When the 180° domain wall on (100) in polar orthorhombic (Pca21) ZrO2 (with the tetragonal pattern kept and the polar layers shifted by half a cell, at -1% biaxial strain across the polar axis) is calculated with HSE06 on r²SCAN+rVV10 geometries (remark: not checked against measurements; no true barrier, as the top lies below an end in this method), the barrier for the whole wall to move one step (with oxygen staying in its cation tetrahedron) is -2.3 mJ/m².
We ran HSE06 on r²SCAN+rVV10 geometries on the 180° domain wall on (10-10) in R3c LiTaO3 (X-oriented 180° domain wall, biaxially strained by +2% transverse to the polar axis) (remark: not checked against measurements; the cell's two walls differ) and found that its barrier for the whole wall to move one step is 7.7 mJ/m².